Formula & Space group & System & measured & Theory & Remark & Result \\
\hline
B$_3$N$_2$As & R32 & - & - & HISS & - & calculated band gap 2.33 eV \\
Ga5N2P2As & Imm2 & - & - & PBEsol & without LO-TO splitting & highest Γ-point phonon frequency 496 1/cm \\
tetragonal perovskite BaTiO$_3$ & - & +2.4% uniaxial deformation along [110] & unstrained BaTiO3 (perovskite, P4mm): band gap 3.3 eV (approximate) & GW (G0W0 from PBE) & - & calculated band gap 3.21 eV \\
ZrFeSi & P4/nmm & using the LuFeSi cell parameters & - & r2SCAN & - & mean distance to the closest neighbouring atom 2.487 Å; average of the 10 shortest interatomic distances from the Zr site 2.864 Å \\